Computed values

We ran r²SCAN with semicore states on an O atom (bonded to 3 Ga at 1.81 to 1.98 Å) in Ga<sub>2</sub>O<sub>3</sub> in the amorphous phase (defect-free quenched configuration #5) (remark: such values missed their lab check; a learned potential made the glass) and found that its nuclear quadrupole coupling constant C_Q of ¹⁷O is 5.85 MHz.
When the gas-phase dissociative ionization e⁻ + CuCp(OH) → CuCp⁺ + OH + 2 e⁻ is calculated with CCSD(T)//ωB97X-D3(BJ) (remark: not checked against measurements), the thermochemical threshold E<sub>th</sub>(0 K) is 10.48 eV.
We ran DD-PBE0 on HSE06 geometries on Hf-site Y next to Hf-site Al in monoclinic HfO<sub>2</sub> (space group P2<sub>1</sub>/c) (charge -1, spin 1/2, about C1 symmetry, nucleus: O with 3 Hf at 2.04 to 2.13 Å, 4.9 Å from the atom with the most spin) (remark: this charge is never the stable one; the sign means little, as η is near 1) and found that its ¹⁷O NQCC is -0.64 MHz.
We ran r²SCAN+rVV10 on initially bare Au(111), after adsorbing 6.9 Cl per nm² (0.87 nm² cell) (remark: a rebuilt layer, which a real surface needn't reach; from a provisional projection) and found that its average back-bond ICOHP to Au before surface modification (bonds that stay intact, surface Au that receives 1 added Cl) is -0.67 eV and its ⟨ICOHP⟩ of intact Au–Au backbonds, after modification, surface Au with 1 added Cl is -0.67 eV.
When the reaction Br(g) → Br(surface) on initially bare Pd(111), after adsorbing 1.3 Br per nm² (0.79 nm² cell) is calculated with RPBE//r²SCAN+rVV10 (remark: r2SCAN+rVV10 missed its lab check; its electronic state is in doubt; r2SCAN+rVV10's magnetism here may be an artefact), the integral reaction energy at this coverage, averaged from zero coverage is -2.42 eV.
We ran r²SCAN on a Ge dangling bond (backed by two Ge and one Si) with added OH near the interface of SiO2 on relaxed Si0.25Ge0.75(001) (0.5 angstroms inside the Si<sub>0.25</sub>Ge<sub>0.75</sub> from interface 2) (remark: one site in one model; the site was built around H, so may be tight; a lower structure may be missing; not checked against measurements) and found that its energy of the passivation reaction with O<sub>2</sub> and H<sub>2</sub> molecules as atom reservoirs, Fermi level at the mid-gap of Si<sub>0.25</sub>Ge<sub>0.75</sub>, exothermic < 0 is -2.96 eV and its reaction energy of passivation by H<sub>2</sub>O with 1/2 H<sub>2</sub> released (negative if exothermic), E<sub>F</sub> at mid-gap of Si<sub>0.25</sub>Ge<sub>0.75</sub> is -0.47 eV.
When Y-site Re in YAG (Al<sub>5</sub>O<sub>12</sub>Y<sub>3</sub>) is calculated with DD-RSH-CAM, the zero-phonon line energy E<sub>ZPL</sub> for capture of an electron by the defect with charge +2 is 4.79 eV, the E<sub>rel</sub> (e⁻ capture at q = +2) is 1.97 eV, the mean energy of the phonons coupled to electron capture by a center of charge +2 is 60 meV, the lower bound to the Huang-Rhys S factor for electron capture at a centre in charge state +2 is 33.0, the configuration-coordinate crossing-point barrier for electron capture by the +2 charge state is 1.01 eV and the peak emission energy E<sub>em</sub> for electron capture at charge +2 (if radiative) is 2.82 eV.
We ran r²SCAN+rVV10 on a shorted capacitor of polar (Pca21) HfO2 (001) between Mo(110) electrodes (8 cation planes thick, bcc Mo strained to fit the film, abrupt single-domain model, polarization counted from cubic fluorite, with 1/2 O removed and 1/2 N added for each outermost cation at its top interface, polarized away from the top interface, planes counted from the interface that the polarization points away from) (remark: not checked against measurements) and found that its polar cation–anion offset (out of plane, cation plane no. 2) is 0.28 Å, its polar cation–anion offset (out of plane, cation plane no. 3) is 0.29 Å, its polar cation–anion offset (out of plane, cation plane no. 4) is 0.30 Å, its polar cation–anion offset (out of plane, cation plane no. 5) is 0.30 Å, its polar cation–anion offset (out of plane, cation plane no. 6) is 0.30 Å and its polar cation–anion offset (out of plane, cation plane no. 7) is 0.31 Å.
We ran DD-PBE0 on fluorine incorporated in place of oxygen in an amorphous oxide of In, Ga and Zn in the atomic ratio 1:4:1 (mean of the values at the individual sites) (remark: a learned potential made the glass; not checked against measurements; some of its traps are shallow in r2SCAN, and may ionise in a larger cell) and found that its (+1/-1) level's depth below the conduction band minimum is -0.04 eV.
We ran LAK on r²SCAN geometries on an O atom (bonded to 2 In and 2 Zn; 2.87 Å from the defect) at an O vacancy holding one H (charge -1; as H on metal; the missing O was bonded to 3 In; nearest metals In at 1.9 Å, In at 2.0 Å, In at 2.7 Å, Zn at 3.0 Å and Zn at 3.1 Å) in amorphous In-Zn mixed oxide with a molar In-to-Zn ratio of 2:1 (remark: such values missed their lab check; a learned potential made the glass; it may ionize in a larger cell; metals trap two of the electrons, and in HSE06 such forms are almost never as stable as charge +1) and found that its nuclear quadrupole coupling constant C_Q of ¹⁷O is 3.05 MHz.
When an O atom (bonded to C and Ti, and to Rh of the surface; one of 3 alike) of intact adsorbed Ti(OMe)4 on clean Rh(111) (surface coverage 1.01 nm⁻²) is calculated with r²SCAN+rVV10, the d(O–C) is 1.41 Å, the d(O–Ti) is 2.01 Å, the adsorbate–surface O–Rh bond length is 2.08 Å and the height h above the top non-H atom of the adsorbate-free slab is 2.1 Å.
We ran r²SCAN on r²SCAN+rVV10 geometries on a Si atom (in Cl4Si2; bonded to 3 Cl and Si, and to N of the surface) of reacted Si2Cl6 (split into Cl4Si2 (on N and Si) and 2 × Cl (on Si)) on bare β-Si3N4(0001) (coverage 0.67 per nm²) (remark: the surface is metastable, as it has a lower form; other products may be lower) and found that its ground-state q<sub>Bader</sub>(Si) is 2.19 e, its final-state partial charge on Si from Bader analysis, including the charge of the core hole is 1.37 e and its ΔN<sub>Bader</sub> of the adsorbate (core-hole state minus ground state, overestimates charge transfer) is 0.51.
When an interstitial Si atom in hexagonal GeO<sub>2</sub> (growth conditions chosen to minimise the dopant's formation energy, Si chemical potential -3.78 eV referenced to the element) is calculated with r²SCAN with HSE06 band edges (remark: a lower state may be missing; an unsure finite-size correction; the guest may have taken a host atom's site; not checked against measurements), the E<sub>f</sub>(q = +2, E<sub>F</sub> = E<sub>VBM</sub>) is -3.95 eV and the formation energy ΔE<sub>f</sub> with the Fermi level at the center of the bandgap is 1.53 eV.
When RuCl4 adsorbed on H-precovered (16.7 nm⁻²) Al-terminated RuAl(100) (1.07 nm² cell) is calculated with optB88-vdW//rev-vdW-DF2 (remark: the same calculation in rev-vdW-DF2 missed its lab check on clean surfaces; the layer rearranges into a higher form than its reference, and a lower one may exist; it may split as it lands), the adsorbate binding energy (negative = attractive) is -7.05 eV and the ΔΔE_ads vs. clean surface (positive = weaker binding) is -0.11 eV.
When the reaction Ir(MeCp)(chd)(g) + 12 H2O(g) → Ir(s) + C6H6(g) + 6 CO2(g) + 33/2 H2(g) (chd: 1,3-cyclohexadiene) is calculated with RPBE//rev-vdW-DF2 (remark: this method missed its lab check, putting depositions too far uphill), the reaction energy (electronic) is 4.09 eV, the reaction Gibbs energy at 200 °C with all gaseous species at partial pressures of 1 bar is -4.34 eV, the reaction Gibbs energy at 300 °C with all gaseous species at partial pressures of 1 bar is -5.49 eV and the reaction Gibbs energy at 400 °C with all gaseous species at partial pressures of 1 bar is -6.68 eV.
We ran rev-vdW-DF2 on a single Cu adatom on monolayer h-BN under 3% of biaxial tension (remark: the same calculation in r2SCAN+rVV10 missed its lab check on metal adatoms) and found that its energy change on adsorbing an isolated atom on the surface (negative if bound) is -0.414 eV.
We ran r²SCAN on an In atom (bonded to 6 O; 3.84 Å from the defect) at an O vacancy holding one H (charge -1; as H on metal; the missing O was bonded to 3 In; nearest metals In at 1.7 Å, In at 1.9 Å, In at 2.3 Å, Zn at 3.0 Å and In at 3.8 Å) in amorphous In-Zn oxide (In:Zn = 5:1) (remark: not checked against measurements; a learned potential made the glass; it may ionize in a larger cell; metals trap two of the electrons, and in HSE06 such forms are almost never as stable as charge +1; without the cell's charged background, about 0.2 eV higher per unit of positive charge; with the core hole its sign may differ) and found that its initial-state In 1s core-level binding energy shift relative to the In average in the defect-free film is -0.29 eV and its initial-state In 1s core-level shift (CLS) from the same atom's binding energy in the pristine structure is -0.03 eV.
When vacancy-assisted Nb migration in Si<sub>2</sub>Ti (space group Cmcm) (on the Ti site, paired with a V_Ti, axes a < c < b, rich limits from the pure elements or spontaneous vacancy formation, competing phases ignored) is calculated with RPBE on r²SCAN geometries (remark: the same calculation in r2SCAN missed its lab check; an upper bound; diffusion in real samples may be far faster), the E<sub>a</sub> for diffusion, equilibrium c<sub>v</sub>, Ti-rich is 7.38 eV and the E<sub>a</sub> for diffusion, equilibrium c<sub>v</sub>, Si-rich is 6.00 eV.
When the gas-phase ligand-exchange reaction Pt(CH<sub>2</sub>CHCH<sub>2</sub>)<sub>2</sub> + SiCl(CH<sub>3</sub>)<sub>3</sub> → Pt(CH<sub>2</sub>CHCH<sub>2</sub>)Cl + Si(CH<sub>2</sub>CHCH<sub>2</sub>)(CH<sub>3</sub>)<sub>3</sub> is calculated with r²SCAN-D4//ωB97X-D3(BJ) (remark: not checked against measurements), the reaction enthalpy ΔH<sub>r</sub> (298 K) is 87.5 kJ/mol.
We ran r²SCAN+rVV10 on the etch step (*Cl)2(*O)2(*OH)3YCl → the surface without it + YCl3(g) (YCl3 leaving; once the site has reacted with 3 HCl) on bare bixbyite Y2O3(111) (1.94 nm² cell) and found that its highest occupied level of the slab relative to the vacuum level before reaction is -6.42 eV, its lowest unoccupied level of the slab relative to the vacuum level before reaction is -3.06 eV, its slab HOMO energy vs. vacuum after reaction, with any gas-phase product removed is -5.55 eV and its bottom of the slab's unoccupied states relative to vacuum at the end of the step, with any evolved gas removed is -2.07 eV.
We ran r²SCAN+rVV10 on the band of the antisymmetric Si-O stretch of O bonded to two Si (mixed with the O-C stretch of CH3 bonded to O; one mode per cell) at the reacting site after the step O-H* + Si(nPr)(OMe)3 → O-Si(OMe)3* + C3H8 on amorphous SiO2 with 4.1 OH per nm² (1.5 nm² cell) (remark: one small patch, and a learned potential made the glass; the product may have lower forms) and found that its avg. bond length (stretching bonds) is 1.615 Å, its axial component of the bond's Cartesian interatomic force constant is 26.3 eV/Å² and its contribution of the assigned motion to the band is 75 %.
We ran LAK on r²SCAN geometries on a Ga atom (bonded to 4 O; 3.53 Å from the defect) at an O vacancy holding one H (charge +1; as H on metal; the missing O was bonded to 1 Ga and 3 Zn; nearest metals Zn at 1.8 Å, Zn at 2.0 Å, Zn at 2.3 Å, Ga at 2.9 Å and Zn at 3.4 Å) in a-InGaZnO (In:Ga:Zn = 2:1:3) (remark: such values missed their lab check; a learned potential made the glass) and found that its ⁷¹Ga quadrupole coupling C_Q (eQV_zz/h) is 5.4 MHz.
We ran HSE06 on an O-site vacancy next to Al-site Ga in θ-Al<sub>2</sub>O<sub>3</sub> (energetically preferred configuration in each charge state) (remark: the supercell may bias an open shell's anisotropy; a charge isn't stable at this strain; not checked against measurements) and found that its E<sub>form</sub>(ε<sub>biax</sub> = +2%) − E<sub>form</sub>(ε<sub>biax</sub> = 0), (001) plane, q = -1, E<sub>F</sub> = E<sub>V</sub> is -41 meV.
We ran DD-r²SCAN on an interstitial F atom next to Ga-site Fe in GaN (μ<sub>tot</sub>(q = +1) = 3 μB, μ<sub>tot</sub>(q = 0) = 4 μB, q = 0 in a metastable atomic configuration) (remark: the same atoms are lower as another defect; may be a broken-symmetry spin state; the pair isn't bound at some charges; such values missed their lab check) and found that its 1D effective phonon energy ħΩ, charge +1, +1/0 CCD is 29 meV, its E<sub>rel</sub> (q = 0, from the q = +1 geometry) is 0.77 eV, its Huang–Rhys factor in charge state 0, starting from the geometry of charge state +1 is 21, its 1D effective phonon energy ħΩ, charge 0, +1/0 CCD is 32 meV and its emission FWHM at 0 K for electron capture in charge state +1 is 0.44 eV.
When intermediate 2 for water attack cleaving the Si–N bond of SiF<sub>3</sub>–N(SiH<sub>3</sub>)<sub>2</sub>, a cluster model of silicon nitride, in aqueous solution (1 further explicit water, in pure water, associative path; at this point: adduct) is calculated with B3LYP-D4/C-PCM, the silicon–nitrogen separation along the bond to the leaving group is 2.025 Å, the Si–O bond distance (new bond) is 1.629 Å and the entering group–reaction centre–leaving group bond angle is 86 °.
When thermal ALD of Ni on Ni(111) from Ni(acac)2, then AlH3(N(CH3)3) (doses: 10 Pa for 2 s then 100 Pa for 10 s, with 5 s purges, acac: acetylacetonate) is calculated with a mean-field microkinetic model on RPBE//rev-vdW-DF2 (worse than guessing on published processes) (remark: this model missed its lab check; the model has no sink for the precursor's carbon, so any that stays limits growth; the cycles deposit an excess of the co-reactant's metal, with solid NiAl favoured; the co-reactant alone keeps depositing its own metal), the net growth per cycle of nickel at a deposition temperature of 100 °C is 0.00 atoms/nm², the net growth per cycle of nickel at a deposition temperature of 200 °C is 0.00 atoms/nm², the net growth per cycle of nickel at a deposition temperature of 300 °C is 0.00 atoms/nm² and the net growth per cycle of nickel at a deposition temperature of 400 °C is 0.00 atoms/nm².
We ran a mean-field microkinetic model on rev-vdW-DF2 (worse than guessing on published processes) on thermal ALD of Ni2Si on Ni-terminated δ-Ni2Si(100) (axes b < a < c) from Ni(CH2CHCH2)Cp, then SiH4, then H2 (doses: 10 Pa for 2 s then 100 Pa for 10 s then 100 Pa for 10 s, with 5 s purges) (remark: this model missed its lab check; growth from the precursor alone may be false; the precursor already loosens a ligand as it lands; the model has no sink for the precursor's carbon, so any that stays limits growth; saturation is unsure, as dense layers rebuild the surface; self-limited growth, off the film's composition) and found that its net growth per cycle of nickel at a deposition temperature of 100 °C is 4.5 atoms/nm², its net growth per cycle of silicon at a deposition temperature of 100 °C is 9.1 atoms/nm², its net growth per cycle of nickel at a deposition temperature of 200 °C is 2.7 atoms/nm² and its net growth per cycle of silicon at a deposition temperature of 200 °C is 5.4 atoms/nm².
We ran r²SCAN on a Zn atom (bonded to 4 O; 3.64 Å from the defect) at interstitial H (charge -1; as a hydroxyl; nearest metals Zn at 2.4 Å, Zn at 2.5 Å, Zn at 2.5 Å, Zn at 2.8 Å and Zn at 3.1 Å) in amorphous Ga-Zn oxide (Ga:Zn = 1:5) (remark: not checked against measurements; a learned potential made the glass; it may ionize in a larger cell; metals trap two of the electrons, and in HSE06 such forms are almost never as stable as charge +1; without the cell's charged background, about 0.2 eV higher per unit of positive charge; with the core hole its sign may differ) and found that its initial-state Zn 1s core-level binding energy shift relative to the Zn average in the defect-free film is -0.19 eV and its initial-state Zn 1s core-level shift (CLS) from the same atom's binding energy in the pristine structure is 0.13 eV.
When the reaction Ti(cyclo[CCHCHCHCH])(Cp)* → Ti(Cp)* + cyclo[CCHCHCHCH]* on Si/Ti-terminated Ti5Si3(0001) is calculated with optB88-vdW//rev-vdW-DF2 (remark: the same calculation in rev-vdW-DF2 missed its lab check; the program warned about an electronic state; an adsorbate's ring lies on the surface, and has nearly left its metal; the path may rise further; only an estimate, as no saddle converged), the intrinsic activation energy of the surface step, from the adsorbed reactant is 0.69 eV.
We ran r²SCAN+rVV10 on rescaled rev-vdW-DF2 geometries on outward C diffusion at Al-terminated θ-CuAl<sub>2</sub>(001) (1.4 C atoms/nm², from the lowest-energy site at a depth of 2.15–5 Å to the lowest-energy site within 2.15 Å below the surface) (remark: not checked against measurements) and found that its overall activation energy (no ZPE) is 0.67 eV.
When a Sc-site vacancy next to Sc-site Y in cubic O<sub>3</sub>Sc<sub>2</sub> (space group Ia-3) (lowest-energy structure on the migration pathway) is calculated with HSE06 (remark: a rival form or path lies close; not checked against measurements), the lowest eigenvalue of the elastic dipole tensor in charge state -3, with the Fermi level at the VBM (positive for lattice expansion) is 15.0 eV, the second-largest principal value of the elastic dipole tensor P<sub>ij</sub> at q = -3 with the Fermi level at the valence band edge (positive sign for expansion) is 19.8 eV and the P<sub>1</sub> in the -3 charge state for E<sub>F</sub> = E<sub>v</sub> (elastic dipole principal values ordered P<sub>1</sub> ≥ P<sub>2</sub> ≥ P<sub>3</sub>, positive for dilatation of the crystal) is 25.3 eV.
We ran ωB97M-V/SMD//B3LYP-D4 on the second intermediate in the aqueous cleavage of the Si-N bond of Si(NHSiH3)F2-NHSiH3 (a cluster model of silicon nitride) by F⁻ with NH4⁺ (3 further explicit waters, etchant at 1 mol/L, its parts already together, associative path; at this point: adduct) and found that its Wiberg bond index of the Si–N bond to the leaving group is 0.46, its IAO partial charge of the central Si is 1.94 e and its IAO charge q(N) of the leaving atom is -0.96 e.